According to a photodiode's simulation (drift-diffusion, with G0W0's gap and AMSET on r²SCAN+U's bands), BaPdS2 (Cmcm) (wavelength: 430, thickness: 400, diameter: 20, bias: 0.8, gap: G0W0, bands: semilocal) has a photodiode 3 dB bandwidth of 5.32 GHz, a photodiode quantum efficiency (QE) at 430 nm of 100 %, a η × f_3dB of 5.32 GHz and a saturation current density J_sat of 988.4 A/cm².

At the a photodiode's simulation (drift-diffusion, with HSE06's gap and AMSET on r²SCAN's bands) level, orthorhombic CuLuSrS3 (Cmcm) (remark: for evenly absorbed light, since the calculation absorbs none) shows a photodiode 3 dB bandwidth of 5.61 GHz and a saturation current density J_sat of 2296.2 A/cm².